Simulation summary

## cubic Ac2 O3(111) surface [Ia-3, no. 206]
DFT-r2SCAN results
E_vac − E_VBM (semilocal DFT): 4.81 eV
electron affinity at the semilocal level: 1.77 eV

## tetragonal Hf3 O8 Si1 [I-42m, no. 121]
DFT-HSE06 results
calculated smallest direct gap: 6.56 eV
calculated band gap with SOC: 6.30 eV
volumetric mass density: 9.07 g/cc
E_hull (compound itself excluded from the hull): 65 meV atom⁻¹

## triclinic Ag5 Cu1 O8 V2 [P1, no. 1], gap: HSE06, wavelength: 589, thickness: 500
r2SCAN with independent particles and HSE06's gap, where absorption reaches 1 per μm results
remark: by direct transitions alone, 0.41 eV above the indirect gap
E(α = 1 μm⁻¹): 2.30 eV

## hexagonal Ni1 Zn3(0001) surface [P6_3/mmc, no. 194], nonmagnetic calculation
DFT-r2SCAN results
vacuum work function: 4.69 eV